Calculated properties

Formula & System & Functional & Lowest Wiberg bond order from Sn to the ligand's O & Highest Wiberg bond order from Sn to the ligand's O & WBI_min(Sn–OH) & Sn–OH Wiberg bond order (highest value) \\
\hline
[Sn(HO₂)₂(OH)₄]2- (solvent: water) & octahedral, singlet, ligand bound by 2 O, protonated at O ×2; ligand, in any protonation state: peroxide & ωB97M-V/SMD//B3LYP-D4 with no outer waters & 0.39 & 0.45 & 0.48 & 0.55 \\